Crystal & Symmetry & Theory & Result \\
\hline
SrIn & Pmma, #51 & r2SCAN & density of states at the Fermi level 0.45 per eV per atom \\
TaNbNi$_{14}$ & P4/mmm, #123 & r2SCAN & ρ × λ (worst axis) 30.2 ×10⁻¹⁶ Ω m²; degree of transport spin polarisation 23 % \\
YSc$_2$Zn & Immm, #71 & r2SCAN & interband contribution to ε$_2$ at 3 eV 9.8; interband contribution to ε$_2$ at 5 eV 5.0 \\
Y$_3$Rh$_2$AuZn$_3$ & P$\bar{6}$2m, #189 & r2SCAN & L* (CIELAB colour) 78; a* value 3; CIELAB b* -1; C*$_{ab}$ 3 \\
LaRhGa$_3$ & I4mm, #107 & r2SCAN & B$_0$ 92 GPa \\
Nb$_2$SiS$_{10}$ & P2$_1$2$_1$2, #18 & r2SCAN+rVV10 & average volume per atom 24.6 Å3/atom \\
MgIrIn$_4$ & I4/mcm, #140 & r2SCAN & L* (CIELAB colour) 77; a* value -2; CIELAB b* -3; C*$_{ab}$ 4 \\
Ba$_2$AuP$_3$ & P2$_1$/c, #14 & r2SCAN + spin-orbit coupling & spin splitting of the valence band 0.00 meV; k-linear spin-splitting coefficient of the valence band 0.00 eV Å; conduction-band spin splitting 0.00 meV; conduction-band spin-splitting constant α 0.00 eV Å \\